Calculated properties

| Compound | Case | Theory | Remark | O K-edge absorption cross section at the 1st of 2 peaks [Mb] | Maximum cross-section σ_max of O K-edge absorption peak 2 of 2 [Mb] |
|---|---|---|---|---|---|
| underdense amorphous InGaZnO4 of density 5.53 g/cm³ | O atom (neighbours Ga at 1.84 Å (which has 3 O), Zn at 1.94 Å (4 O), Zn at 1.95 Å (4 O), Zn at 2.36 Å (5 O); 3.33 Å from the defect) at an O vacancy (charge 0; the missing O was bonded to 2 Ga and 3 Zn; nearest metals Zn at 1.7 Å, Ga at 1.7 Å, Ga at 2.3 Å, Zn at 2.4 Å and Zn at 2.5 Å), smeared by 1 eV, energy axis anchored to the peak position measured for ZnO | r2SCAN with a full core hole | not checked against measurements; a learned potential made the glass | 1.14 | 0.79 |